{"formula": "α-Al2O3", "sg": "R-3c", "case": "F on O's site next to Zr on Al's site, in its lowest form at each charge", "xc": "DFT-HSE06", "remark": "the spin is unsure; a charge isn't stable at this strain; not checked against measurements", "change in formation energy at +2% biaxial strain in the (001) plane (charge 0) [meV]": -597}